formula; system; method; remark; result
As in place of one Si atom in the top plane of the Si/Ti-terminated C54-TiSi2(131) surface; axes chosen so that a < b < c; r²SCAN+rVV10 on rescaled rev-vdW-DF2 geometries; the same calculation in rev-vdW-DF2 missed its lab check on pure metals; "substitution energy (As taken from gaseous AsH3 minus 3/2 H2, Si returned to solid Si) -1.52 eV; segregation energy (from the like site 4.6 Å deep, negative if this site is favored) -0.79 eV"
Ni in place of one Si atom 2.6 Å below the Si-terminated MnP-type RhSi(011) surface; axes b < a < c; r²SCAN+rVV10 on rescaled rev-vdW-DF2 geometries; the same calculation in rev-vdW-DF2 missed its lab check on pure metals; "substitution energy (Ni taken from ferromagnetic solid Ni, Si returned to solid Si) 2.86 eV; segregation energy (from the like site 4.2 Å deep, negative if this site is favored) -0.03 eV"
substitutional Sb on one Si site 5.3 Å below the Si-terminated ZrSi2(021) surface; axes c < a < b; RPBE on rescaled rev-vdW-DF2 geometries; the same calculation in rev-vdW-DF2 missed its lab check on pure metals; substitution energy (Sb taken from gaseous SbH3 minus 3/2 H2, Si returned to solid Si) -0.43 eV
substitutional Pt on one Al site 5.4 Å below the Al-terminated Al3Ti(110) surface; -; RPBE on rescaled rev-vdW-DF2 geometries; the same calculation in rev-vdW-DF2 missed its lab check on pure metals; substitution energy (Pt taken from solid Pt, Al returned to solid Al) -0.84 eV
Co in place of one Al atom in the top plane of the Al(111) surface; -; r²SCAN+rVV10 on rescaled rev-vdW-DF2 geometries; "the same calculation in rev-vdW-DF2 missed its lab check on pure metals; a lower magnetic state may have been missed"; substitution energy (Co taken from ferromagnetic solid Co, Al returned to solid Al) -0.07 eV
one fluorine atom incorporated on the molybdenum sublattice of tetragonal MoSi2 at 5.0 Å below the silicon-terminated (112) face; F moves off-site on relaxation; RPBE on rescaled rev-vdW-DF2 geometries; the same calculation in rev-vdW-DF2 missed its lab check on pure metals; substitution energy (F taken from gaseous HF minus ½ H2, Mo returned to solid Mo) 4.62 eV
Si_Al in RuAl(110) (Al/Ru-terminated, site depth 4.2 Å); -; RPBE on rescaled rev-vdW-DF2 geometries; the same calculation in rev-vdW-DF2 missed its lab check on pure metals; substitution energy (Si taken from solid Si, Al returned to solid Al) -0.36 eV
Ni in place of one Co atom in the top plane of the ferromagnetic Co(0001) surface; -; BEEF-vdW on rescaled rev-vdW-DF2 geometries; the same calculation in rev-vdW-DF2 missed its lab check on pure metals; "substitution energy (Ni taken from ferromagnetic solid Ni, Co returned to ferromagnetic solid Co) -0.13 eV; segregation energy (from the like site 4.0 Å deep, negative if this site is favored) -0.10 eV"
Cl in place of one Ru atom 2.3 Å below the stepped Ru(10-15) surface; -; rev-vdW-DF2; "this method missed its lab check on pure metals; metastable, as the impurity lies over 1 eV lower away from the site"; "substitution energy (Cl taken from gaseous HCl minus ½ H2, Ru returned to solid Ru) 4.04 eV; segregation energy (from the like site 3.9 Å deep, negative if this site is favored) -0.14 eV"
P_Al in RhAl(110) (Al/Rh-terminated, site depth 4.3 Å); -; RPBE on rescaled rev-vdW-DF2 geometries; the same calculation in rev-vdW-DF2 missed its lab check on pure metals; substitution energy (P taken from gaseous PH3 minus 3/2 H2, Al returned to solid Al) 2.24 eV
In substituting for one Cu atom at a depth of 3.7 Å in Cu(110); -; BEEF-vdW on rescaled rev-vdW-DF2 geometries; the same calculation in rev-vdW-DF2 missed its lab check on pure metals; substitution energy (In taken from gaseous InH3 minus 3/2 H2, Cu returned to solid Cu) -1.63 eV
Sb substituting for one Mo atom at a depth of 2.1 Å in Mo(110); -; BEEF-vdW on rescaled rev-vdW-DF2 geometries; the same calculation in rev-vdW-DF2 missed its lab check on pure metals; "substitution energy (Sb taken from gaseous SbH3 minus 3/2 H2, Mo returned to solid Mo) -0.32 eV; segregation energy (from the like site 4.4 Å deep, negative if this site is favored) 0.26 eV"
Ru in place of one Sc atom 0.2 Å below the Al/Sc-terminated Al3Sc(111) surface; -; rev-vdW-DF2; this method missed its lab check on pure metals; "substitution energy (Ru taken from solid Ru, Sc returned to solid Sc) 0.50 eV; segregation energy (from the like site 4.9 Å deep, negative if this site is favored) -1.12 eV"
Hf substituting for one W atom at a depth of 4.6 Å in W(100); -; RPBE on rescaled rev-vdW-DF2 geometries; the same calculation in rev-vdW-DF2 missed its lab check on pure metals; substitution energy (Hf taken from solid Hf, W returned to solid W) 0.24 eV
IrAl(110) slab with one Cl atom substituted at the Al site 2.2 Å below its Al/Ir-terminated surface; -; BEEF-vdW on rescaled rev-vdW-DF2 geometries; the same calculation in rev-vdW-DF2 missed its lab check on pure metals; "substitution energy (Cl taken from gaseous HCl minus ½ H2, Al returned to solid Al) 6.33 eV; segregation energy (from the like site 4.4 Å deep, negative if this site is favored) -0.93 eV"
Ru in place of one Ni atom 4.4 Å below the Ni-terminated δ-Ni2Si(100) surface; axes b < a < c; BEEF-vdW on rescaled rev-vdW-DF2 geometries; "the same calculation in rev-vdW-DF2 missed its lab check on pure metals; the clean slab may be magnetic"; substitution energy (Ru taken from solid Ru, Ni returned to ferromagnetic solid Ni) 0.19 eV
Hf in place of one Co atom 0.2 Å below the Al/Co-terminated CoAl(110) surface; -; BEEF-vdW on rescaled rev-vdW-DF2 geometries; the same calculation in rev-vdW-DF2 missed its lab check on pure metals; "substitution energy (Hf taken from solid Hf, Co returned to ferromagnetic solid Co) 0.86 eV; segregation energy (from the like site 4.1 Å deep, negative if this site is favored) -1.74 eV"
W in place of one Co atom 3.8 Å below the Si-terminated CoSi2(111) surface; W relaxes off the site; r²SCAN+rVV10 on rescaled rev-vdW-DF2 geometries; "the same calculation in rev-vdW-DF2 missed its lab check on pure metals; the thin clean slab is slightly more stable with its upper planes slid"; substitution energy (W taken from solid W, Co returned to ferromagnetic solid Co) 2.46 eV
B in place of one Rh atom 1.2 Å below the Rh(110) surface; B relaxes off the site; RPBE on rescaled rev-vdW-DF2 geometries; the same calculation in rev-vdW-DF2 missed its lab check on pure metals; "substitution energy (B taken from gaseous BH3 minus 3/2 H2, Rh returned to solid Rh) -0.80 eV; segregation energy (from the like site 5.2 Å deep, negative if this site is favored) -0.82 eV"
Rh substituting for Ta in amorphous TaN; site average; RPBE on r²SCAN geometries; "not checked against measurements; a learned potential made the glass"; substitution energy (against bulk Rh and bulk Ta) 1.83 eV
one N atom in Pt(111) (substitutional site, top surface layer); N moves off-site on relaxation; rev-vdW-DF2; "this method missed its lab check on pure metals; metastable, as a structure with a displaced host atom lies lower"; "substitution energy (N taken from gaseous NH3 minus 3/2 H2, Pt returned to solid Pt) 2.39 eV; segregation energy (from the like site 4.6 Å deep, negative if this site is favored) -0.92 eV"
Sn on Ti's site in amorphous TiN; mean over sites; RPBE on r²SCAN geometries; "not checked against measurements; a learned potential made the glass"; substitution energy (against bulk Sn and bulk Ti) 4.63 eV
Ge_Si in WSi2(112) (tetragonal phase, Si termination, depth 4.4 Å); -; BEEF-vdW on rescaled rev-vdW-DF2 geometries; the same calculation in rev-vdW-DF2 missed its lab check on pure metals; substitution energy (Ge taken from solid Ge, Si returned to solid Si) 0.76 eV
substitutional Hf on one Si site 3.1 Å below the Si-terminated PtSi(011) surface; c > a > b cell setting; r²SCAN+rVV10 on rescaled rev-vdW-DF2 geometries; the same calculation in rev-vdW-DF2 missed its lab check on pure metals; "substitution energy (Hf taken from solid Hf, Si returned to solid Si) -0.36 eV; segregation energy (from the like site 5.1 Å deep, negative if this site is favored) -0.49 eV"
Si on Ta's site in amorphous Ta75Si25; mean over sites; PBEsol on r²SCAN geometries; "not checked against measurements; a learned potential made the glass"; substitution energy (against bulk Si and bulk Ta) -0.27 eV
Ni substituting for one Pd atom at a depth of 4.5 Å in Pd(111); -; BEEF-vdW on rescaled rev-vdW-DF2 geometries; "the same calculation in rev-vdW-DF2 missed its lab check on pure metals; magnetic, but relaxed without spin"; substitution energy (Ni taken from ferromagnetic solid Ni, Pd returned to solid Pd) 0.18 eV
Nb_Ni in NiSi(111) (Ni/Si-terminated, site depth 1.7 Å); c > a > b cell setting; rev-vdW-DF2; "this method missed its lab check on pure metals; metastable, as a structure with a displaced host atom lies lower"; "substitution energy (Nb taken from solid Nb, Ni returned to ferromagnetic solid Ni) 1.37 eV; segregation energy (from the like site 4.0 Å deep, negative if this site is favored) -0.28 eV"
Ta substituting for W in amorphous WN; site average; PBEsol on r²SCAN geometries; "not checked against measurements; a learned potential made the glass"; substitution energy (against bulk Ta and bulk W) -1.40 eV
substitutional Mn at a lattice site 4.6 Å below the stepped Ir(211) surface; -; RPBE on rescaled rev-vdW-DF2 geometries; the same calculation in rev-vdW-DF2 missed its lab check on pure metals; substitution energy (Mn taken from a free Mn atom, Ir returned to solid Ir) -3.86 eV
substitutional Ni on one Al site 5.3 Å below the Al-terminated Al3Ta(110) surface; -; r²SCAN+rVV10 on rescaled rev-vdW-DF2 geometries; the same calculation in rev-vdW-DF2 missed its lab check on pure metals; substitution energy (Ni taken from ferromagnetic solid Ni, Al returned to solid Al) 0.42 eV
W in place of one Ti atom 2.2 Å below the TiN(100) surface; -; RPBE on rescaled rev-vdW-DF2 geometries; the same calculation in rev-vdW-DF2 missed its lab check on pure metals; "substitution energy (W taken from solid W, Ti returned to solid Ti) 3.32 eV; segregation energy (from the like site 4.2 Å deep, negative if this site is favored) -0.17 eV"
single Ge-for-Ni substitution 3.8 Å under the terminating Si plane of NiSi2(111); -; r²SCAN+rVV10 on rescaled rev-vdW-DF2 geometries; the same calculation in rev-vdW-DF2 missed its lab check on pure metals; substitution energy (Ge taken from solid Ge, Ni returned to ferromagnetic solid Ni) 4.42 eV